First-principles data

BaCF (C2/m)
functional: BEEF-vdW
average electron effective mass: 0.97 m_0

ScAlN2 (P3m1), +2% equibiaxial strain in (11-20)
functional: OFR2
E_strained − E_unstrained: 7.464 meV/atom
avg. in-plane stress (+ = tension): 5.180 GPa

Ca2CoPt3 (R-3m)
functional: HSE06
remark: not the ground state
bulk modulus K: 119 GPa

Mg3BeTe4 (P-43m)
functional: HSE06
calculated E_g: 3.23 eV